{"formula": "interstitial H close to the interface of Al2O3 on the In-terminated (001) surface of InAs", "case": "0.1 Å into the amorphous Al2O3 from interface 2, the lower cation-terminated (001) face of InAs against Al2O3, bonded to 1 O at charge +1, bonded to 1 O at charge -1", "xc": "DFT-HSE06", "remark": "one site in one model; one charge is only metastable; includes a wider rearrangement of the stack; the H stays a proton, with its electrons on the stack's own atoms; a charge may be bound only by the small cell; an unsure charge correction; this method missed its lab check", "trap energy E_T − E_v in InAs band-edge reference, vertical transition -1 → 0 [eV]": 0.37, "energy gained by relaxing the defect in charge state 0 from the geometry of charge state -1 [eV]": 0.39, "total mass-weighted displacement, 0/-1 [amu^½ Å]": 5.1}